LaScGa2 [Fm-3m, cubic], (110)-oriented surface, t_film = 5.0 Å by PBEsol => N(E) within ~0.2 eV of EF 1.084 states/eV per atom
La2BiTe [I41/amd, tetragonal], (101)-oriented surface, t_film = 11.6 Å by PBEsol => N(E) within ~0.2 eV of EF 0.451 states/eV per atom
TiMo [Pmmn], (100) surface, 8.9 Å film by HSE06 => N(E) within ~0.2 eV of EF 0.891 states/eV per atom
PtPdTe4 [C2/m], (110) surface, 11.9 Å film by r2SCAN+D3(BJ) => N(E) within ~0.2 eV of EF 0.418 states/eV per atom
ZrTiSe2Te2 [P2/m, monoclinic], freestanding sheet, 1L by LDA => N(E) within ~0.2 eV of EF 0.316 states/eV per atom
Mg3Pd3Ga2 [Cmcm], (001) surface, 19.6 Å film by r2SCAN-L => N(E) within ~0.2 eV of EF 0.339 states/eV per atom
YTi2Rh3 [P4/mmm, tetragonal] by r2SCAN+SOC => N(E) within ~0.2 eV of EF 0.592 states/eV per atom
ScZrZn2, thin film exposing the (010) face, thickness ≈ 14 Å, indexed as {110} in the underlying cubic cell, Li substituted for the outermost Sc by HSE06 => N(E) within ~0.2 eV of EF 0.543 states/eV per atom
Ti4NbRu5 [P4/mmm, tetragonal], (110)-oriented surface, t_film = 6.5 Å by PBEsol => N(E) within ~0.2 eV of EF 0.793 states/eV per atom
CrTaC2 [P4/mmm, tetragonal], (110)-oriented surface, t_film = 6.5 Å by r2SCAN => N(E) within ~0.2 eV of EF 0.513 states/eV per atom, electron spin polarization in an energy window around EF 58.42 %, maximum local spin moment 2.501 μ_B
Ta2NbW5 [I4/mmm, tetragonal], (100)-oriented surface, t_film = 9.0 Å by HSE06 (remark: doubtful) => N(E) within ~0.2 eV of EF 0.445 states/eV per atom
IrPdSi2 [P21/m, monoclinic], (010)-oriented surface, t_film = 3.5 Å by HSE06 => N(E) within ~0.2 eV of EF 0.329 states/eV per atom